First-principles data

We ran PBE0 on Lu2HfO5 in Cmcm and found that its magnetic moment is 0.00 μB per atom.
We ran r2SCAN on Hf1 Sb1 Zr1 in Pnma, orthorhombic and found that its magnetic moment is 0.00 μB per atom.
We ran HSE06 on Cu1 Ge1 N4 P1 Zn1 in I4̄, tetragonal and found that its magnetic moment is 0.00 μB per atom.
We ran PBEsol on Sc1 Se3 Y1 in Pnma, orthorhombic and found that its magnetic moment is 0.00 μB per atom.